Simulation summary

| Formula | Symmetry | System | Theory | Remark | Result |
|---|---|---|---|---|---|
| ZrTaO4 | P21/c | - | r2SCAN-L | - | D(E) averaged from about 0.4 eV below to about 0.4 eV above EF 0.489 states/eV per atom |
| triclinic In₂GaAl₃Sb₆ | P1, no. 1 | neutral point defect V(Sb) (site 3 of 3), 36-atom cell, from the pure elements | LDA | doubtful: it includes the strain energy of another functional's geometry | E_form 3.1 eV |
| hexagonal Gd₂Ni₁₂As₇ | P6̄, no. 174 | - | r²SCAN | - | D(E) averaged from about 0.4 eV below to about 0.4 eV above EF 0.565 states/eV per atom; spin polarization near the Fermi level -4.20 %; maximum site-projected spin moment 7.108 μ_B |
| trigonal Au₆GeBi₂ | P3̄m1, no. 164 | (0001) face, 5.8 Å film | LDA | - | workfunction 5.2 eV |